Calculated properties

With DFT-r2SCAN, we obtain for hydrogen interstitial (H_i) in amorphous In2O3 (remark: a learned potential made the glass; not checked against measurements; the RPA puts such levels lower in energy; some of its traps are shallow in r2SCAN, and may ionise in a larger cell) a spread (σ) between samples of the ε(+1/-1) level, each charge at its own most stable site of 0.18 eV.

With r2SCAN+rVV10, we obtain for the reaction [C2H3O2]* + Mo(NtBu)2(NMe2)2 → NMe2* + [C2H3O2]Mo(NtBu)2(NMe2)* (Mo(NtBu)2(NMe2)2 = bis(tert-butylimido)bis(dimethylamido)molybdenum) at a full inhibitor layer of acetic acid (bound by AcOH → C2H3O2* + ½ H2; 7.4 per nm²), less one molecule per cell, on clean W(110) (1.48 nm² surface unit cell) (remark: not checked against measurements; from a constrained structure, not a true saddle) a ΔE‡ relative to the separated reactants of 4.41 eV and a surface reaction barrier starting from the adsorbed state of 5.02 eV.

Calculations on an O atom (of a hydroxyl; neighbours Zn at 1.96 Å (which has 5 O), In at 2.14 Å (5 O); H at 0.987 Å; 0.99 Å from the defect) at interstitial H (charge -1; as a hydroxyl; nearest metals Zn at 2.3 Å, In at 2.6 Å, Zn at 2.9 Å, In at 2.9 Å and Ga at 2.9 Å) in underdense amorphous InGaZnO4 of density 5.53 g/cm³ with LAK ΔSCF on r2SCAN geometries (remark: a learned potential made the glass; metals trap two of the electrons, and in HSE06 such forms are almost never as stable as charge +1; without the cell's charged background, about 0.2 eV higher per unit of positive charge) yield an O 1s core-level binding energy shift relative to the O average in the defect-free film of 0.80 eV.

Calculations on a random distribution of Ge on the Si sublattice of nickel disilicide (NiSi2) [Fm-3m] (concentration 4% on the silicon sublattice, 2.9 per 100 sites overall) with DFT-PBEsol yield a typical nearest-neighbour Ge–Ge separation of 3.62 Å, a typical nearest-neighbor distance from Ge to Ni of 2.39 Å, a typical nearest-neighbor distance from Ge to Si of 2.71 Å, a typical nearest-neighbour Ni–Ni separation of 3.78 Å, a typical nearest-neighbor distance from Ni to Si of 2.33 Å and a typical nearest-neighbour Si–Si separation of 2.68 Å.

Calculations on an O atom (bonded to 1 In and 3 Zn; 2.88 Å from the defect) at interstitial H (charge -1; as H on metal; nearest metals Zn at 1.6 Å, Zn at 1.7 Å, Zn at 2.6 Å, Zn at 2.6 Å and Zn at 2.8 Å) in amorphous ternary oxide containing indium and zinc in a mole ratio of 1 to 3 with DFT-r2SCAN (remark: not checked against measurements; a learned potential made the glass; usually not the lowest form at this charge; includes a lasting rearrangement of the glass; without the cell's charged background, about 0.2 eV higher per unit of positive charge; with the core hole its sign may differ) yield a ΔEB(O 1s, initial state) with respect to the pristine-film O average of 0.46 eV and an O 1s binding energy shift in the initial-state approximation, relative to the same atom without the defect of -0.15 eV.

With DD-RSH-CAM, we obtain for interstitial B in monoclinic As2Se3 [P21/c] (remark: a lower state may be missing; this method missed its lab check on levels) a free-to-bound emission linewidth at 300 K (hole capture in charge state 0) of 0.39 eV.

Calculations on the initial uptake of tricarbonyl(trimethylenemethane)ruthenium after the inhibitor aniline (100 Pa; a layer with a one-molecule gap in each cell wherever it stays) on clean Mo(110) surface versus an a-SiO2 surface with 4.1 OH groups per nm² (under 10 Pa of precursor) with transition-state theory on r2SCAN+rVV10 (no better than guessing on published processes) (remark: this method missed its lab check on sticking probabilities; first steps on ideal surfaces, not a film's selectivity; one patch of a glass that a learned potential made; the limits are for a further step that takes 1 s or no time; the reference surface relaxed to a lower form; the slab has a lower form; this approach missed its lab check on selectivity; uptake on Mo(110) may be too high) yield a lower bound on the orders of magnitude by which uptake is faster on Mo(110) than on SiO2 at 250 °C of 7.3, a lower bound on the orders of magnitude by which uptake is faster on Mo(110) than on SiO2 at 350 °C of 7.0, an upper limit of log10(R_Mo(110)/R_SiO2) for uptake at 250 °C of 8.8 and an upper limit of log10(R_Mo(110)/R_SiO2) for uptake at 350 °C of 10.3.

With PBE0-D3(BJ)/SMD//B3LYP-D4, we obtain for the breaking of the Si-Sn bond in a cluster model of SiGeSn, SiH3-SnH3, on reaction with OH⁻ in the aqueous phase (3 extra explicit H2O, [etchant] = 1 M, associative pathway) (remark: this method missed its lab check; the change with temperature is unreliable) a decadic logarithm of the Eyring–Polanyi rate per bond in s⁻¹ at 80 °C with etchant at 1 mol dm⁻³ of 3.2.

Calculations on sphalerite-structure AlN:(Ca,Si) with 4.17 at.% Ca and 4.17 at.% Si relative to all cations (cell and ions relaxed to zero stress, single Al44Ca2Si2N48 SQS cell) with r2SCAN+rVV10 yield an average Bader charge per Al atom of 2.49 e, an average Bader charge per Si atom of 3.14 e, an average Bader charge per Ca atom of 1.40 e and an average Bader charge per N atom of -2.47 e.

Calculations on Au3SrGe [P4/nmm] (after r2SCAN structural relaxation) with DFT-HSE06 yield a ballistic conductance per unit area across the (001) plane of 0.570 ×10¹⁵ S/m², a ballistic conductance per unit area across the (100) plane of 0.495 ×10¹⁵ S/m², a ballistic conductance per unit area across the (110) plane of 0.424 ×10¹⁵ S/m², a ballistic conductance per unit area across the (101) plane of 0.585 ×10¹⁵ S/m² and a ballistic conductance per unit area across the (111) plane of 0.546 ×10¹⁵ S/m².

Calculations on HfCp2Me2 adsorbed on amorphous Si3N4 with 4.3 NH2 and 4.3 NH per nm² (not dissociated, surface concentration 0.86E14 cm-2) with HSE06-D3//r2SCAN+rVV10 (remark: not checked against measurements; one small patch, and a learned potential made the glass; the surface is metastable, as it has a lower form) yield an adsorption energy, defined as E(adsorbate/surface) − E(surface) − E(free adsorbate) of -0.98 eV.

With r2SCAN+rVV10, we obtain for I adsorbed on clean RuAl(110), coverage 1.0 nm⁻² (surface unit cell of 1.00 nm²) (remark: from a provisional projection; its electronic state is in doubt; r2SCAN+rVV10's magnetism here may be an artefact) a mean ICOHP of the intact Ru–Al back bonds before modification, for surface Ru bonded to 1 I of the added atoms of -1.94 eV and a mean ICOHP of the intact Ru–Al back bonds after modification, for surface Ru bonded to 1 added I of -1.84 eV.

Calculations on an O atom (bonded to 3 In and 1 Ga; to 2 In and 1 Ga without the defect; 3.51 Å from the defect) at interstitial H (charge +1; as a hydroxyl; nearest metals Ga at 2.4 Å, In at 2.7 Å, Ga at 2.8 Å, In at 2.9 Å and In at 3.1 Å) in amorphous ternary oxide containing indium and gallium in a mole ratio of 1 to 1 with HSE06 on r2SCAN geometries (remark: such values missed their lab check; a learned potential made the glass; includes a lasting rearrangement of the glass) yield a ¹⁷O quadrupole coupling C_Q (eQV_zz/h) of 2.74 MHz.

Calculations on the gas-phase dissociative electron attachment e⁻ + BH(OEt) → BH⁻ + OEt with B2GP-PLYP-D3(BJ)//ωB97X-D3(BJ) (remark: not checked against measurements; a structure keeps a stray imaginary mode) yield a thermochemical reaction threshold ΔE(0 K) of 5.06 eV.

Calculations on an O atom (bonded to 2 Ga and 1 Zn; 3.48 Å from the defect) at an O vacancy (charge +2; the missing O was bonded to 2 Ga and 2 Zn; nearest metals Ga at 1.8 Å, Ga at 2.4 Å, Zn at 2.5 Å, Zn at 2.8 Å and Zn at 2.8 Å) in amorphous Ga-Zn oxide (Ga:Zn = 1:1) with DFT-r2SCAN (remark: such values missed their lab check; a learned potential made the glass; includes a lasting rearrangement of the glass) yield a ¹⁷O quadrupole coupling C_Q (eQV_zz/h) of 4.39 MHz and a quadrupolar asymmetry parameter ηQ of 0.46.

With r2SCAN-D4//PBE0-D3(BJ), we obtain for the gas-phase reaction SiCl3(NHiPr) → SiHCl3 + HN=CMe2 (remark: not checked against measurements) an enthalpy of activation, ΔH‡, at T = 298 K for one step of 260.9 kJ/mol.

With rev-vdW-DF2, we obtain for Pd in place of one Ru atom 2.1 Å below the Ru(0001) surface (remark: this method missed its lab check on pure metals) a ΔE_sub (Pd from Pd(s), Ru to Ru(s)) of 0.75 eV and a segregation energy E_seg with respect to the same type of site at a depth of 4.2 Å (negative if this site is favoured) of 0.31 eV.

With r2SCAN+rVV10, we obtain for the reaction Si-H + H2O → Si-OH + H2 of one molecule with one Si-H bond in hydrogenated amorphous SiC with 42 atomic percent hydrogen (simulated as Si40C44H60) (arithmetic mean across 3 typical bonds) (remark: this method missed its lab check on reaction energies; the glass is a bond-switching model) an overall reaction energy from the separated molecule and glass to the reacted glass and gaseous by-product (negative if exothermic) of -0.78 eV.

With transition-state theory with Eckart tunneling on r2SCAN-D4//ωB97X-D3(BJ), we obtain for the vapor-phase conversion of MoI4 into MoH(NH2)I4 via NH3 oxidative addition (remark: the same calculation in ωB97M-V missed its lab check on rates; needs a change of spin, so may be far slower; may be far slower at low pressure) a log10 k_HPL (singlet pathway, T = 100 °C, k in cm³/molecule/s) of -34.0, a log10 k_HPL (singlet pathway, T = 200 °C, k in cm³/molecule/s) of -29.7, a log10 k_HPL (singlet pathway, T = 300 °C, k in cm³/molecule/s) of -26.8 and a log10 k_HPL (singlet pathway, T = 400 °C, k in cm³/molecule/s) of -24.7.

With transition-state theory on r2SCAN-D4//PBE0-D3(BJ), we obtain for the gas-phase reaction GaEt3 + HF → GaEt2F + C2H6 (remark: not checked against measurements; the barrier from the reactants' complex may be much higher) a log10 of the reaction frequency per molecule (s⁻¹) in 100 Pa of co-reactant at 200 °C of 3.6, a log10 of the reaction frequency per molecule (s⁻¹) in 100 Pa of co-reactant at 300 °C of 3.5 and a log10 of the reaction frequency per molecule (s⁻¹) in 100 Pa of co-reactant at 400 °C of 3.5.

With r2SCAN ΔSCF on r2SCAN+rVV10 geometries, we obtain for a C atom (in C4H10Al; bonded to 2 H, C and Al; C-C 1.53 Å, C-Al 2.01 Å) of the adsorbed product of the step O-H* + AlEt3 → O-AlEt2* + C2H6 on hydroxyl-covered monoclinic HfO2(-111) with OH densities of 2.3 nm⁻² (terminal) and 2.3 nm⁻² (bridging) (surface coverage 0.76 nm⁻²) (remark: not checked against measurements; the product may have lower forms) a ΔBE(C 1s) vs. C bonded to 2 H, C and Al in AlEt3(g) of -0.78 eV, an initial-state part of the C 1s shift (relative to C bonded to 2 H, C and Al in gaseous AlEt3) of 0.35 eV and a final-state (screening) part of the C 1s shift (relative to C bonded to 2 H, C and Al in gaseous AlEt3) of -1.13 eV.

Calculations on a vacant gallium site in β-gallium oxide (charge -1, spin 1, on the Ga site with 4 O at a mean 1.84 Å, about C2h symmetry, nucleus: Ga with 6 O at 1.97 to 2.03 Å, part of the defect, 3.72 Å from the atom with the most spin) with DFT-HSE06 yield a ⁶⁹Ga quadrupole coupling constant of 20.0 MHz, an electric field gradient asymmetry parameter of 0.47 and a spin-up minus spin-down electron count in the atom's Voronoi cell of -0.001 electrons.

Calculations on the loss of H⁺ and 2 H2O from [Ti(OH)4(H2O)2] to form [TiO(OH)3]⁻ in water with PBE0-D3(BJ)/SMD//B3LYP-D4 with no outer waters and a literature proton hydration energy (remark: the same calculation in ωB97M-V/SMD missed its lab check; the method's mean absolute error on like measurements is 4.1 log units) yield an ionisation constant pKa at 25 °C of 3.0.

With r2SCAN-D4//ωB97X-D3(BJ), we obtain for gaseous NEtMe (name: ethylmethylaminyl radical) (remark: not checked against measurements) a vertical ionization energy of 9.18 eV, an adiabatic ionization energy (AIE) including structural rearrangement of the cation of 5.37 eV, a VEA of 0.28 eV and a vertical detachment energy of the anion of 0.55 eV.